First-principles data

* Ru(0001)-p(2×2)-O (θ = 1/4, hcp sites), surface Ru atom (bonded to 9 Ru, and to F of the adsorbate; 1.2 Å below the adsorbate-free surface's top heavy atom) beside reacted CF2 (split into CF (on Ru) and F (on Ru)), coverage 0.99 per nm²: PBEsol ΔSCF on r2SCAN+rVV10 geometries (remark: its lab check passed, but had no case like this; other products may be lower) core-level Ru 3d5/2 binding energy (from the Fermi level, calibrated to one measured line) 279.80 eV, core-level Ru 3d5/2 binding-energy shift (relative to the substrate's own line) -0.19 eV